First-principles data

Calculations on Pb₃Bi₂Te₆ (P3₁12, #151) with r2SCAN+rVV10 yield a compression modulus of 33 GPa.

Calculations on Y₅TaMo₂O₁₆ (P2/c, #13) with r2SCAN yield a compression modulus of 128 GPa.

Calculations on Ba₃AgBi₄O₁₂ (I4/mmm, #139) with r2SCAN yield a compression modulus of 120 GPa.

Calculations on CrTiNbO₆ (P4̄2₁m, #113) with r2SCAN yield a compression modulus of 221 GPa.